formula; space group; functional; remark; highest zone-center phonon frequency [cm⁻¹]
Si3C2Ge; Cm; SevenNet-l3i5 (machine-learned potential); without LO-TO splitting; 702